{"formula": "Sn2CGe", "sg": "R3m, rhombohedral", "case": "(11-20) facet, 6.0 Å thick", "xc": "PBE", "mean distance to the nearest neighbour [Å]": 2.213, "distance between the film's outermost nuclei [Å]": 5.101, "shortest distance between two atoms [Å]": 1.414}
{"formula": "rutile VO2", "case": "(001) facet, 4.2 Å thick", "xc": "LDA", "density of states within about 0.2 eV of the Fermi level [states/eV per atom]": 0.361, "spin polarisation near the Fermi level [%]": 91.18, "largest spin moment on one atom [μB]": 0.792}